Simulation summary

## rutile-like cobalt(II) dicyanamide
r2SCAN shifted to the HSE06 gap results
refractive index at 589 nm (along a): 1.54
refractive index at 589 nm (along b): 1.59
refractive index at 589 nm (along c): 2.06

## tetragonal intermetallic Ti₃Pd₁₂Zn in P4/mmm
DFT (r2SCAN) results
reflectance (450 nm): 61 %
reflectance (550 nm): 64 %
reflectance (633 nm): 68 %
reflectance (650 nm): 68 %

## triclinic potassium thallium ruthenium bromide K₂TlRuBr₆ in P1̄
r2SCAN+rVV10 results
net moment: 0.00 μB/atom

## rhombohedral K₃U₃GeS₈ in R3̄m
r2SCAN+rVV10 results
quadrupole coupling size (Ge): 9.10 MHz
highest NQR line (Ge): 1.52 MHz